{"formula": "ordered HfTe0.5Se0.5", "sg": "Imma", "xc": "HSE06+D3(BJ)", "remark": "doubtful: it relaxed to a cell whose proportions differ from the given one's by over 8%", "energy of formation [eV per atom]": -1.08}
{"formula": "ordered Mg0.25Cd0.25Zn0.5S", "sg": "P-42m", "xc": "PET-OMAD-S (machine-learned potential)", "energy of formation [eV per atom]": -0.91}
{"formula": "Ca2AlSn3Ge4", "sg": "Cm", "xc": "DFT (LDA)", "remark": "doubtful: it includes the strain energy of another functional's geometry", "energy of formation [eV per atom]": -0.28}
{"formula": "HfCo2B2", "sg": "I4/mmm", "xc": "PET-OMat-S (machine-learned potential)", "energy of formation [eV per atom]": -0.68}
{"formula": "ordered Hf0.5Ti0.5Se2", "sg": "C2/c", "xc": "TPSS", "remark": "doubtful: it includes the strain energy of another functional's geometry", "energy of formation [eV per atom]": -1.27}
{"formula": "Sc2NbGaC", "sg": "P4/mmm", "xc": "PET-OMat-S (machine-learned potential)", "energy of formation [eV per atom]": -0.53}
{"formula": "YMoN3", "sg": "P21/m", "xc": "DFT (LDA)", "energy of formation [eV per atom]": -1.27}
{"formula": "Rb2LiMoF6", "sg": "Fm-3m", "xc": "MS0", "energy of formation [eV per atom]": -2.75}
{"formula": "Pt5Au", "sg": "Cmmm", "xc": "BLYP", "energy of formation [eV per atom]": 0.04}
{"formula": "MgCu2SiSTe3", "sg": "Cm", "xc": "SCAN", "remark": "doubtful: it includes the strain energy of another functional's geometry", "energy of formation [eV per atom]": -0.41}
{"formula": "YPtP2", "sg": "I-4m2", "xc": "r²SCAN+rVV10", "energy of formation [eV per atom]": -1.21}
{"formula": "Ti4TaCu3", "sg": "P4/mmm", "xc": "DFT-HSE06", "energy of formation [eV per atom]": 0.04}
{"formula": "Y4LaAl5", "sg": "P4/mmm", "xc": "DFT (LDA)", "remark": "doubtful: it includes the strain energy of another functional's geometry", "energy of formation [eV per atom]": -0.42}
{"formula": "NbTaV", "sg": "Imma", "xc": "MS0", "energy of formation [eV per atom]": 0.04}
{"formula": "KLiCdO2", "sg": "C2/m", "xc": "DFT-PBEsol", "energy of formation [eV per atom]": -1.37}
{"formula": "Rh2CuAl3", "sg": "P3m1", "xc": "DFT-HSE06", "energy of formation [eV per atom]": -0.37}
{"formula": "BaCa2S3", "sg": "P-3m1", "xc": "vdW-DF-cx", "remark": "doubtful: it includes the strain energy of another functional's geometry", "energy of formation [eV per atom]": -2.39}
{"formula": "BeHg3S4", "sg": "I-42m", "xc": "PET-OMAD-S (machine-learned potential)", "energy of formation [eV per atom]": -0.40}
{"formula": "CoIn", "sg": "Pm-3m", "xc": "DFT-r2SCAN", "energy of formation [eV per atom]": 0.18}
{"formula": "HfTaNbSi6", "sg": "P2", "xc": "BEEF-vdW", "energy of formation [eV per atom]": -0.49}
{"formula": "YNiCu", "sg": "P-6m2", "xc": "BEEF-vdW", "energy of formation [eV per atom]": -0.34}
{"formula": "chalcopyrite CuAlTe2", "xc": "DFT (LDA)", "energy of formation [eV per atom]": -0.31}
{"formula": "Ru2Rh", "sg": "P-6m2", "xc": "DFT-HSE06", "energy of formation [eV per atom]": 0.02}
{"formula": "H4SnN2F2", "sg": "C2/m", "xc": "HSE06+D3(BJ)", "energy of formation [eV per atom]": -1.06}